PBEsol predicts that a (10-10)-oriented slab of MgCd2S3 (~10 Å thick ({211} of the parent cubic lattice), outermost Cd replaced by Zn) has an electron affinity of 4.66 eV. r2SCAN predicts that a triclinic Mg2CuAs2O8(0 0 1) slab in P-1, No. 2 (6.2 Å thick film) has an electron affinity of 5.92 eV. HSE06 predicts that F on the O site (next to 2 Ge and 1 Pd) in a sheet of Pd2GeO6 (1 of 30 replaced) has an electron affinity of 5.93 eV. HISS predicts that a monoclinic Ga5PAs2Sb2(0 1 0) slab in Cm, No. 8 (4.1 Å thick film) has an electron affinity of 3.55 eV.